Computed values

ordered NaIn0.5Al0.5Te2 [No. 82] | HSE06 | formation energy: -0.78 eV per atom
Na3Co3MnO8 [No. 166] | r2SCAN+U | density: 4.75 g cm⁻³ | energy relative to competing phases: 8 meV/atom
Sr10Sb4O3 [No. 139] | r2SCAN+rVV10 | density: 4.94 g cm⁻³ | energy relative to competing phases: 79 meV/atom | cohesive energy Ec: 4.10 eV per atom | total DOS at the Fermi energy: 0.36 per eV per atom
Tl2BeGeTe4 [No. 121] | DD-r2SCANH with spin-orbit coupling | calculated band gap: 0.76 eV
RaMnS2 [No. 63] | time-dependent r2SCAN | position of the main maximum of −Im(1/ε) in TD-DFT: 22.3 eV
ordered MgSe0.5S0.5 [No. 166] | r2SCAN | magnetization M: 0.00 μB/atom
magnesium phosphide [No. 137] | HSE06 | calculated minimum vertical gap between the valence and conduction bands: 2.10 eV [observed: Mg3P2 (Ia-3): band gap = 1.6 eV (approximate value)]
HfCoGe [Pnma] | r2SCAN, from the optical spectrum | plasma frequency ωp of the free electrons: 1.82 eV
double perovskite Ba2ScTaO6 [No. 225] | r2SCAN | Debye sound velocity: 4.22 km s⁻¹ | maximum speed of sound in any direction: 6.52 km s⁻¹ | lowest elastic wave velocity along any direction: 3.80 km s⁻¹ | acoustic impedance Z (polycrystal): 46.1 MRayl | Cahill's glass limit of the phonon thermal conductivity at 300 K: 1.14 W/m·K
Ga2GeSe [No. 122], temperature: 300, grain: 20 | Boltzmann equation in PET-MAD, on a structure that the potential relaxed and DFT didn't | average lattice thermal conductivity at 300 K from the Boltzmann transport equation with a machine-learned potential: 8.89 W/m·K | largest eigenvalue of the κl tensor at 300 K (MLIP + BTE): 8.91 W/m·K | LTC in the most thermally resistive direction at 300 K from the phonon Boltzmann equation with MLIP force constants: 8.88 W/m·K | κL,max/κL,min at 300 K (MLIP, BTE): 1.00 | average lattice thermal conductivity without isotope scattering at 300 K from the Boltzmann transport equation with a machine-learned interatomic potential: 9.08 W/m·K | average fractional linewidth Γ/ω at T = 300 K from the phonon BTE with an ML potential: 1.39 %
LuPaO4 [P4/mmm] | G0W0 with the Bethe-Salpeter equation (from r2SCAN) | lowest direct excitonic transition energy from G₀W₀ and the Bethe–Salpeter equation: 4.84 eV | calculated exciton binding energy included in the optical gap: 0.37 eV
ordered Mg0.5Cd0.5O [No. 166] | r2SCAN | formation energy: -2.05 eV per atom
GaCrO3 [C2/c], (100) surface | r2SCAN+U | E_vac − E_VBM: 6.25 eV
ordered SnTe0.25Se0.75 [No. 6], (001) surface | r2SCAN+rVV10 | surface formation energy: 0.26 J m-2
Hf2NbC3 [No. 164] | phonons alone in r2SCAN, at 300 K | electronic mean free path ℓ at T = 300 K calculated with r²SCAN: 5.6 nm
Ca3Zn [No. 63], (001) surface | r2SCAN | surface formation energy: 0.54 J m-2